Calculated properties

According to HSE06 on r2SCAN+rVV10 geometries, Y/Ta-codoped Hf0.5Zr0.5O2 in the antipolar Pbca phase, 6.25 cation% Y and 6.25 cation% Ta (Hf14Zr14Y2Ta2O64 SQS supercell, one configuration, matched to the polar phase's (001) plane at -2% biaxial strain, own lowest-energy orientation) (remark: not checked against measurements) has a calculated E_g (counting any defect levels) of 5.31 eV. According to DFT (LDA), layered hexagonal (held flat) GaN with Li on 2.08% of the cation sites and Si on 4.17% of the cation sites (stress-free, one quasi-random Ga45Si2LiN48 cell) (remark: the same calculation in HSE06 missed its lab check) has a calculated E_g (counting any defect levels) of 1.63 eV.